Calculated properties

According to HSE06, the (F_O–F_O) defect complex in cubic yttrium oxide (charge +1, spin 1/2, about C1 symmetry, nucleus: F with 4 Y at 2.29 to 2.42 Å, part of the defect, 2.42 Å from the atom with the most spin) (remark: this charge is never the stable one; in a test radical the isotropic part was over 25% off the all-electron value) has a ¹⁹F hyperfine A-tensor eigenvalue with the smallest absolute value of 172 MHz, an intermediate-magnitude principal value of the ¹⁹F hyperfine tensor of 175 MHz, a principal value of A(¹⁹F) with the largest magnitude of 254 MHz and a core spin-polarization component of the ¹⁹F isotropic HFCC of -14.0 MHz. At the r2SCAN level, Ce-doped wurtzite ZnO with Ce on 4.17% of cation sites and charge-compensating vacancies on 4.17% of cation sites (0 GPa, Zn₄₄Ce₂O₄₈ quasirandom supercell, single configuration) (remark: not checked against measurements) shows a kt^2 of 5.3 %. At the r²SCAN+rVV10 level, the reaction O-H* + InEt3 → O-InEt2* + C2H6 (first ligand exchange) on SiO₂(101) (α-cristobalite, 4.9 single silanols/nm²) (1.63 nm² surface cell) shows an E_HOMO − E_vac of the slab before the reaction step of -8.31 eV, an E_LUMO − E_vac of the slab before reaction of -1.59 eV and a Δμ⊥ per cell (TS minus unreacted surface, positive toward vacuum) of 0.27 e Å. According to r²SCAN+rVV10, an isolated slab with 6 metal-atom layers built from bulk ferroelectric Pca21 HfO₂ in the (100) orientation (1×2 surface cell, polar axis c, bare, 2 Sm on the Hf sublattice and 1 O vacancy per 51 Å² cell, defects in the middle layers) (remark: not checked against measurements; the doped film is only metastable) has a mean change on doping in the bond vectors of cation layer 1, counted from the surface, mean of both faces of 0.19 Å, a mean change on doping in the bond vectors of cation layer 2, counted from the surface, mean of both faces of 0.24 Å and a mean change on doping in the bond vectors of cation layer 3, counted from the surface, mean of both faces of 0.24 Å. According to HSE06, the (Ge_Al–Zr_Al) defect complex in sapphire (alumina) (charge -1, spin 1/2, about C3 symmetry, nucleus: Zr with 6 O at 2.01 to 2.18 Å, part of the defect, 2.68 Å from the atom with the most spin) has a f-projected spin magnetization within the atom's PAW sphere of 0.001 electrons. According to HSE06, Bi on Ge's site next to a vacancy of Ge in diamond-cubic Ge [Fd-3m] (at the measured lattice, charge 0, spin 1/2, about Cs symmetry, nucleus: Ge with 4 Ge at 2.45 to 2.46 Å, 4.18 Å from the atom with the most spin, mean of 2 alike) (remark: probably depends on the cell's size; sensitive to the k-mesh; rough, as it's sensitive to the k-mesh; the isotropic part lacks core polarization) has a ⁷³Ge principal hyperfine coupling constant of smallest magnitude of -1.85 MHz, an intermediate-magnitude principal value of the ⁷³Ge hyperfine tensor of -2.02 MHz and a germanium-73 hyperfine interaction along the principal axis of strongest coupling of -8.05 MHz. At the LAK on r²SCAN geometries level, InSb (space group F-43m) doped with 4.5×10²⁰ cm⁻³ Sn occupying 3.12% of the In sublattice (without spin-orbit coupling, r2SCAN+rVV10 cell size and shape kept as before doping, periodically spaced neutral dopants) (remark: not checked against measurements) shows a theoretical EC − EV of the undoped host of 0.346 eV. At the ωB97M-V//ωB97X-D3(BJ) level, the gas-phase adduct of CuCl with CH₃CH₂OH preceding protonolysis to Cu(CH₃CH₂O) and HCl (in the singlet electronic state) (remark: not checked against measurements) shows a relative enthalpy ΔH at 298 K (isolated reactants taken as zero) of -121.2 kJ/mol. According to r²SCAN+rVV10, an unbroken Hf-O bond near the interface of monoclinic HfO₂(001) on top of amorphous SiO₂ (0.3 Å into the monoclinic HfO2 from interface 1, total charge 0, reaction: Hf-O + H2S → Hf-SH + H-O) (remark: one path at one site in one model; not checked against measurements) has a forward barrier height of 0.68 eV, an activation energy of the reverse reaction of 0.46 eV and a reaction energy ΔEr (EFS − EIS) of 0.23 eV. According to HSE06 on r²SCAN geometries, an In atom (neighbours O at 2.04, 2.13, 2.13, 2.16, 2.28 and 2.65 Å; nearest metal Ga at 2.93 Å; 6.49 Å from the defect) at an O vacancy holding one H (charge 0; as H on metal; the missing O was bonded to 3 In and 1 Zn; nearest metals Zn at 1.8 Å, In at 2.2 Å, In at 2.4 Å, In at 2.6 Å and Zn at 3.0 Å) in amorphous InGaZnO₄ (remark: not checked against measurements; a learned potential made the glass; it may ionize in a larger cell; this method's Ga and In couplings were 30 to 70% too small in two measured radicals; the isotropic part lacks core polarization; this form is never the stable one in HSE06) has a ¹¹⁵In Fermi contact hyperfine coupling of 59.3 MHz, a smallest-magnitude principal value of the ¹¹⁵In hyperfine tensor of 58.1 MHz, a principal value of A(¹¹⁵In) with the second-largest magnitude of 58.3 MHz and a principal hyperfine parameter Aii of ¹¹⁵In (largest in magnitude) of 61.5 MHz. At the PBE0-D3(BJ)//ωB97X-D3(BJ) level, the reactant complex of the gas-phase reaction HfCp2Cl2 + cyclo[OSiH2OSiH2] → Hf(OSiH2OSiH2(cyclo[CHCHCHCHCH]))CpCl2 (singlet; second reactant: a molecular model of a siloxane ring of two Si; surface modeled: silica) (remark: not checked against measurements) shows a relative enthalpy ΔH at 298 K (isolated reactants taken as zero) of -50.0 kJ/mol. According to PBEsol ΔSCF on r²SCAN+rVV10 geometries, a Mg atom (bonded to 4 C, and to 2 N of the surface) of intact adsorbed MgCp2 on bare GaN(10-10) (coverage 1.01 per nm²) (remark: not checked against measurements; partly dissociated, with a bond stretched by over 18%) has a core-level Mg 2p3/2 binding-energy shift relative to Mg bonded to 10 C in gaseous MgCp2 of -0.85 eV. According to r2SCAN, the (Ag_Zn–Liᵢ) defect complex in ZnO (zinc oxide) (charge +1, Cs symmetry, atom: the defect's Li, with 3 O, 5 Zn and 1 Ag as neighbours) has an Einstein frequency along the stiffest axis (all other atoms fixed) of 634 cm^-1, an Einstein-oscillator wavenumber ν̃_E for one atom vibrating along its second-stiffest axis in an otherwise rigid lattice of 454 cm^-1 and an Einstein-oscillator wavenumber ν̃_E for one atom vibrating along its axis of smallest force constant in an otherwise rigid lattice of 362 cm^-1. According to PBE0-D3(BJ)//ωB97X-D3(BJ), the product complex of the gas-phase protolysis MoH(O)2Cl + H2 → MoH2(O)2 + HCl (singlet) (remark: not checked against measurements) has a relative enthalpy ΔH at 298 K (isolated reactants taken as zero) of 107.8 kJ/mol. According to harmonic transition-state theory on RPBE//rev-vdW-DF2, the decomposition of surface-bound Si₂H₆ to surface-bound SiH₃SiH₂ and H on Si-terminated PtSi(011) (b < a < c) bearing an F precoverage of 5.1 per nm² (1.58 nm² surface supercell) (remark: any barrier to entering the layer is left out) has a log10 of the reactive sticking probability at 300 °C, assuming no blocking by the layer of -12.1. According to r²SCAN with semicore states, an O atom (bonded to 2 In and 2 Zn at 1.96 to 2.21 Å) in amorphous In-Zn-O with In:Zn = 1:2 (non-defective cell, melt-quench realization 3) (remark: such values missed their lab check; a learned potential made the glass) has a ¹⁷O QCC (C_Q) of 2.09 MHz. According to RPBE//rev-vdW-DF2, the reaction HCl* → Cl* + H* on Ru/Si-terminated CsCl-type RuSi(110) precovered with 3.1 Cl per nm² (0.97 nm² surface supercell) (remark: any barrier to entering the layer is left out) has an ETS relative to the gas-phase reactant of 0.35 eV. At the ωB97M-V//r²SCAN+rVV10 level, the ligand transfer O* + MoF6 → O-MoF5* + F*, which hands F to a top Hf atom (originally bonded to 5 O) on pristine amorphous HfO₂ surface (surface unit cell of 1.19 nm²) (remark: not checked against measurements; one patch of a glass that a learned potential made) shows an adsorption energy E_ads prior to reaction, with negative values for exothermic adsorption of -2.98 eV and an energy of reaction, separated reactants to product of -3.45 eV. At the HSE06 level, Mg on Al's site next to Ti on Al's site in wurtzite AlN [P63mc] (charge -1, spin 1/2, about Cs symmetry, nucleus: Al with 4 N at 1.87 to 1.91 Å, 3.18 Å from the atom with the most spin, mean of 2 alike) (remark: the isotropic part lacks core polarization) shows an a_iso(²⁷Al) of 9.39 MHz and a ²⁷Al anisotropic hyperfine constant b (A∥ = a + 2b) of 0.94 MHz. At the harmonic transition-state theory on RPBE//rev-vdW-DF2 level, dissociation of adsorbed MoOI₂ into MoOI* and I* on Si-terminated Mo₅Si₃(110) (remark: the barrier may be too low, as DFT didn't follow the whole path) shows a log10 of the forward rate constant in s⁻¹ at 200 °C of 5.6, a log10 of the forward rate constant in s⁻¹ at 300 °C of 7.0, a log10 of the forward rate constant in s⁻¹ at 400 °C of 7.9 and a log10 of the site-normalized backward rate constant in s⁻¹ at unit coverages, 300 °C of 5.1. According to PBEsol, TiSi₂ (titanium disilicide) [Fddd, #70] (C54 structure, b < a < c, uniaxial strain perpendicular to (010), in-plane lattice parameters fixed) (remark: past the first instability in r2SCAN) has a true stress in tension at 18% strain of 30.1 GPa, a true stress in tension at 21% strain of 30.2 GPa, a true stress in tension at 24% strain of 29.6 GPa and a true stress in tension at 27% strain of 28.8 GPa. According to transition-state theory on RPBE with PBEsol's prefactor, a Pt adatom on W(211) (remark: the same calculation in r2SCAN+rVV10 missed its lab check on barriers) has an adatom hop rate per path along the easy diffusion direction at 25 °C of 520000 s⁻¹, an adatom hop rate per path along the easy diffusion direction at 100 °C of 9.8e+06 s⁻¹, an adatom hop rate per path along the easy diffusion direction at 250 °C of 2.8e+08 s⁻¹ and an adatom hop rate per path along the easy diffusion direction at 400 °C of 1.8e+09 s⁻¹. According to LAK ΔSCF on r²SCAN geometries, an In atom (with a share of the trapped electrons; neighbours O at 2.12, 2.16, 2.31 and 2.39 Å; nearest metal Zn at 3.13 Å; 1.86 Å from the defect) at an O vacancy (charge 0; the missing O was bonded to 4 In; nearest metals In at 1.9 Å, In at 2.3 Å, In at 2.6 Å, In at 2.6 Å and In at 2.8 Å) in In-Ga-Zn oxide (amorphous, 3:1:1 metal atomic ratio) (remark: not checked against measurements; a learned potential made the glass; it may ionize in a larger cell) has an In 3d core-level binding energy shift relative to the In average in the defect-free film of -0.60 eV. According to HSE06, interstitial H near the interface of pseudomorphic Al0.5Ga0.5N on GaN(0001) (2.6 Å into the Al0.5Ga0.5N from interface 2, the N face, (000-1), of GaN against Al0.5Ga0.5N, bonded to 1 Ga + 1 N at charge +1, bonded to 1 Al + 2 Ga at charge -1) (remark: one site in one model) has a total spin magnetisation in charge state -1 of 0.00 μ_B, a shortest interatomic distance from the H atom to a bonded neighbour, Al, charge state -1 of 1.764 Å and an atomic charge of H in the intrinsic atomic orbital basis, charge state -1 of -0.28 e.